formula & symmetry & system & functional & remark & average volume per atom [Å³/atom] \\
\hline
NbTaN$_{2}$ & P321 & uniaxial strain ∥ [1$\bar{1}$00]: +1.5% & DFT (PBEsol) & - & 11.3 \\
NiPdFe & Imm2 & - & MACE-MPA-0 (machine-learned potential) & - & 13.0 \\
AlCa$_{2}$Sb & Amm2 & - & LAK & - & 29.2 \\
InNaB$_{2}$C$_{2}$ & P$\bar{3}$m1 & at p = 3 GPa & PET-OMat-S (machine-learned potential) & - & 10.9 \\
HgMgS$_{2}$ & R3m & (0001) plane strained biaxially by -3% & PET-MAD-S 1.6 (machine-learned potential) & - & 23.5 \\
Bi$_{2}$Cs & Fd$\bar{3}$m & - & r²SCAN+D3(BJ) & - & 38.2 \\
ReMoS$_{4}$ & P$\bar{6}$m2 & - & rVV10 & - & 18.5 \\
NiAuS$_{2}$ & R$\bar{3}$m & - & PET-OMat-S (machine-learned potential) & - & 17.7 \\
CrFe3 & P4/mmm & - & DFT (PBE) & doubtful & 11.5 \\
Ge3SiC2 & P3m1 & at 3 GPa & AM05 & - & 14.3 \\
SiGe & Pmna & (001) plane strained biaxially by -2% & PET-MAD-S 1.6 (machine-learned potential) & - & 20.9 \\
Ta2Al3C4 & P63/mmc & at 7.5 GPa & PET-OMat-S (machine-learned potential) & - & 10.9 \\